Formula; Case; Theory; Remark; Result
polar orthorhombic (Pca21) Hf0.25Zr0.75O2 with Sc on 12.5% of the cation sites and compensating vacancies on 3.12% of the O sites; stress-free, one quasi-random Zr21Hf7Sc4O62 cell, uniform polarization reversal with oxygen crossing the cation planes, through Pbcm; PBEsol; "the same calculation in r2SCAN+rVV10 missed its lab check; real films switch at far lower fields"; "intrinsic coercive field from max. dE/dP along the path, forward switching 17.7 MV/cm; intrinsic E_c from the steepest slope of the path (backward) 19.0 MV/cm"
cubic BN; sulfur atom occupying a nitrogen lattice site neighboring a vacant boron site, charge -1, spin 1/2, about C3v symmetry, nucleus: B with 4 N at 1.55 to 1.57 Å, 6.09 Å from the atom with the most spin, mean of 3 alike; PBEsol on HSE06 geometries; -; "a_iso(¹¹B) 1.31 MHz; axial part b of the boron-11 hyperfine tensor (where A∥ = a + 2b) 0.37 MHz; e²qQ/h for ¹¹B -0.20 MHz; site spin magnetisation (Voronoi-cell integration) 0.002 electrons"